Calculated properties

compound, system, theory, remark, "infrared intensity (per cell, summed over both in-plane directions) [km/mol]"
hydroxylated (101) face of α-cristobalite SiO2 with 4.9 OH nm⁻² present as single silanols, "band of the Hf-O stretch of OH bonded to Hf (mixed with the bend of OH bonded to Hf; the 3rd highest in wavenumber of 3 such; 2 modes per cell) at the reacting site before the step Hf-O-H* + SiH(NMe2)3 → Hf-O-SiH(NMe2)2* + HNMe2 (earlier: HfCl4 binds at O-H and loses Cl as HCl, then H2O replaces the grafted group's Cl with OH, releasing HCl (three times)), lateral cell size 1.6 nm²", PBEsol, "not checked against measurements; rough, from few k-points", 410